According to r2SCAN+rVV10, the band of the Si-O stretch of OH bonded to Si (mixed with the motion of the slab's own bonds; the lower in wavenumber of 2 such; one mode per cell) on α-quartz SiO2(0001) with 9.7 geminal silanols per nm² (1.4 nm² per periodic cell) (remark: less sure, as it couples to atoms that were held) has a proportion of the band due to the named motion of 70 %.